DFT results

Q: What does vdW-DF-cx give for the (110) surface plane of AlRu2W in #225 (4.3-Å-thick slab)?
A: The theoretical energy band gap is 0.00 eV.

Q: What does PBEsol give for the (100) surface plane of NiCoLaP2 in #119 (5.7-Å-thick slab)?
A: The theoretical energy band gap is 0.00 eV.